Simulation summary

| crystal | symmetry | case | method | thermopower at room temperature for a doping level of 1e+18 cm⁻³ [uV/K] | thermopower at room temperature for a doping level of 1e+19 cm⁻³ [uV/K] | thermopower at room temperature for a doping level of 1e+20 cm⁻³ [uV/K] | thermopower at room temperature for a doping level of 1e+21 cm⁻³ [uV/K] |
|---|---|---|---|---|---|---|---|
| ZnSbF7 | Imma | electrons | r²SCAN with spin–orbit coupling | -453 | -260 | -97 | -24 |